Calculated properties

| Formula | Space group | System | Theory | Remark | ΔE_rel at q = +2, initial geometry q = +1 [eV] | Huang–Rhys factor in charge state +2, starting from the geometry of charge state +1 | Energy of the effective phonon mode at charge +2, 1D configuration coordinate for the +2/+1 transition [meV] | ΔE_rel at q = +1, initial geometry q = +2 [eV] | Huang–Rhys factor in charge state +1, starting from the geometry of charge state +2 | Energy of the effective phonon mode at charge +1, 1D configuration coordinate for the +2/+1 transition [meV] |
|---|---|---|---|---|---|---|---|---|---|---|
| InGaZnO4 | P2/m | W on In's site next to interstitial O, with its cations ordered, on the In site with 6 O neighbours at a mean 2.19 Å, net spin 1 μB at charge +2 and 0 μB at charge +1, in a metastable form at charge +2 | HISS | one charge is never the lowest (negative U); such values missed their lab check | 1.57 | 76 | 18 | 1.87 | 76 | 22 |